With DFT-HSE06, we obtain for the carbon–hafnium complex (C$_\text{N}$–Hf$_\text{Al}$) in wurtzite aluminium nitride (charge +1, spin 1/2, about C3v symmetry, nucleus: Al with 4 N at 1.89 to 1.90 Å, 2.87 Å from the atom with the most spin) (remark: the isotropic part lacks core polarization) an isotropic ²⁷Al HFCC of 7.15 MHz and an axial part b of the aluminum-27 hyperfine interaction (A∥ = A$_{iso}$ + 2b) of 0.34 MHz.

With DFT-HSE06, we obtain for C on Al's site next to Hf on Al's site in α-Al2O3 [R-3c] (charge +1, spin 1/2, about C3 symmetry, nucleus: Al with 6 O at 1.82 to 2.14 Å, 3.19 Å from the atom with the most spin, mean of 3 alike) (remark: this charge is never the stable one; the isotropic part lacks core polarization) an isotropic ²⁷Al HFCC of 12.2 MHz and an axial part b of the aluminum-27 hyperfine interaction (A∥ = A$_{iso}$ + 2b) of 1.37 MHz.